First-principles data

Task: estimate the r2SCAN result for BaAl2Sb2O7 (space group No. 155) (remark: signs depend on the cell's orientation).
Answer: electrons' part of the Pockels coefficient (r11) 0.83 pm/V and electrons' part of the Pockels coefficient (r41) 0.00 pm/V

Q: What does r²SCAN and r²SCAN+rVV10 give for InAsS4 (space group No. 82) (remark: signs depend on the cell's orientation)?
A: The electrons' part of the Pockels coefficient (r41) is 4.07 pm/V, the electrons' part of the Pockels coefficient (r63) is 4.30 pm/V, the electrons' part of the Pockels coefficient (r51) is 2.69 pm/V and the electrons' part of the Pockels coefficient (r13) is 2.85 pm/V.